{"formula": "rhombohedral LAO", "case": "substitutional Ca on the La site, in its lowest form at each charge", "xc": "HSEsol", "remark": "rough, as the host's stress is far from linear; the supercell may bias an open shell's anisotropy; not checked against measurements", "slope of the formation energy with tensile biaxial strain in the (001) plane (charge 0) [meV/%]": 37, "slope of the formation energy with tensile strain under uniaxial stress along [100] (charge 0, minimum over orientations) [meV/%]": -54, "slope of the formation energy with tensile strain under uniaxial stress along [100] (charge 0, maximum over orientations) [meV/%]": 42}
{"formula": "P-4m2 phase of Si3Ge with antimony substituted for 1.04% of its silicon atoms (3.8×10²⁰ dopants per cm³)", "case": "ordered alloy, periodic array of neutral dopants, site beside 2 Si and 2 Ge, at the undoped r2SCAN lattice, site symmetry mm2, no spin-orbit coupling", "xc": "LAK on r2SCAN geometries", "remark": "not checked against measurements; another form is close in energy, and other methods may prefer it; the sampled k-points may miss some valleys", "Fermi level above the conduction band edge (undoped host with as many electrons in jellium) [eV]": 0.266}
{"formula": "nickel disilicide (NiSi2)", "sg": "Fm-3m", "case": "substitutional Ti on the Ni site", "xc": "DFT-r2SCAN", "remark": "not checked against measurements", "solution energy (against bulk Ti and bulk Ni) [eV]": 2.01}
{"formula": "adsorbate-free GaAs(110)", "case": "etch step *AsH + HF(g) → F (on 1 Ga) + *AsH-H (HF splitting its H-F bond; once the site has reacted with 1 HF), 1.35 nm² cell", "xc": "HSE06-D3(BJ)//r2SCAN+rVV10", "remark": "not checked against measurements; other bonds change too", "energy of the same dissociation (from the separated reactants to its lowest product found, which may be bonded otherwise than in the equation) [eV]": 0.15}
{"formula": "otherwise adsorbate-free AlN(10-10) surface", "case": "reaction Al(CH3)3(g) + NH2* → NH(Al(CH3)2)* + CH4(g) (exchange with a surface group; the two bonds swap partners) at a surface Al atom, a neighbouring N bears H, 1.23 nm² cell", "xc": "transition-state theory on rev-vdW-DF2//r2SCAN+rVV10", "remark": "not checked against measurements", "log10 of the rate of crossing the barrier in s⁻¹ (from the gas at 1 Torr, per free site, 1100 °C)": 0.4, "log10 of the rate of crossing the barrier in s⁻¹ (from the gas at 1 Torr, per free site, 1350 °C)": 0.3, "log10 of the rate of crossing the barrier in s⁻¹ (from the gas at 1 Torr, per free site, 1600 °C)": 0.2, "log10 of the rate constant of crossing the barrier in s⁻¹ (from the adsorbed state, 1100 °C)": 7.8, "log10 of the rate constant of crossing the barrier in s⁻¹ (from the adsorbed state, 1350 °C)": 8.7, "log10 of the rate constant of crossing the barrier in s⁻¹ (from the adsorbed state, 1600 °C)": 9.3}
{"formula": "solid C7H20BNSi (SMILES [BH3-][N+]1([Si](C)(C)C)CCCC1)", "case": "molecular crystal, space group P21/c, 4 formula units per primitive cell", "xc": "r2SCAN+rVV10//rev-vdW-DF2", "remark": "the same calculation in rev-vdW-DF2 missed its lab check on differences between like compounds; melting and decomposition are ignored", "log10 of the vapor pressure in Pa (25 °C)": -0.8, "log10 of the vapor pressure in Pa (50 °C)": 0.5, "log10 of the vapor pressure in Pa (100 °C)": 2.6, "log10 of the vapor pressure in Pa (150 °C)": 4.1, "sublimation temperature at a vapor pressure of 1 Torr [K]": 361}
{"formula": "bare Al(111)", "case": "Si atom (bonded to H and 3 Cl, and to Al of the surface) of intact adsorbed SiHCl3, coverage 0.91 per nm²", "xc": "r2SCAN ΔSCF on r2SCAN+rVV10 geometries", "remark": "not checked against measurements; partly dissociated, with a bond stretched by over 18%; at best metastable, as a reacted form is lower", "core-level Si 2p3/2 binding-energy shift (relative to Si bonded to H and 3 Cl in gaseous SiHCl3, after adding the adsorbate-free surface's work function) [eV]": -4.55, "initial-state part of the Si 2p3/2 shift (relative to Si bonded to H and 3 Cl in gaseous SiHCl3, after adding the adsorbate-free surface's work function) [eV]": -1.56, "final-state (screening) part of the Si 2p3/2 shift (relative to Si bonded to H and 3 Cl in gaseous SiHCl3, after adding the adsorbate-free surface's work function) [eV]": -2.99}
{"formula": "an O vacancy with added N near the interface of orthorhombic Hf0.5Zr0.5O2(100) on amorphous SiO2", "case": "0.3 Å into the orthorhombic Hf0.5Zr0.5O2 from interface 1", "xc": "DFT-HSE06", "remark": "one site in one model; the passivant doesn't stay bonded at the defect; its depth differs with its charge", "net spin moment (charge state +5) [μB]": 0.00, "length of the N atom's shortest bond, to O (charge state +5) [Å]": 1.202, "intrinsic atomic orbital (IAO) charge of the N atom (charge state +5) [e]": 0.33}